DFT results

Within r²SCAN, Sc3Ru2Zn (P-3m1) is found to have a resistivity times mean free path along worst axis of 25.2 ×10⁻¹⁶ Ω m².
monoclinic C11H13NO (P21) was studied in r2SCAN+rVV10, where its hole mass (normal to the bc plane) equals 3.2 m_e, its hole mass (along b) equals 6.2 m_e and its hole mass (along c) equals 36 m_e.
Within r²SCAN, hexagonal Ti4C2AsS (P-6m2) is found to have a unscreened plasma energy of free electrons of 3.27 eV, a least unscreened plasma energy over polarisations of 2.78 eV, a lowest plasmon of 21.92 eV, a sunlight absorbed by an opaque piece of 47 %, a daylight through a 10 nm film of 28 % and a width of hyperbolic range of 0.00 eV.
Within r2SCAN+rVV10, rhombohedral Sc2PTe2 (R-3m) is found to have a formation energy of -1.29 eV/atom.